Formula	Space group	Case	Method	Result
tetragonal barium copper telluride Ba$_2$CuTe$_4$	P$\bar{4}$m2	wavelength: 633, thickness: 10	r2SCAN	CIELAB red–green component 29; yellowness (b*) 8; C* 30; fraction of incident solar radiation absorbed by a flat surface 51 %; visible light transmittance of a film 10 nm thick 84 %; spectral bandwidth of optical hyperbolicity 1.49 eV
chalcopyrite CdGeAs2	I-42d	-	r2SCAN	electron-phonon coupling strength calculated with r2SCAN at a hole concentration of 0.05 per atom 0.28; Allen–Dynes log-average phonon frequency (0.05 holes/atom, r2SCAN) 11.8 meV; anisotropic T$_c$ at a doping of 0.05 holes per atom (r2SCAN) 0.0 K; SC transition temperature (r2SCAN, hole-doped, 0.05 h⁺/atom) 0.0 K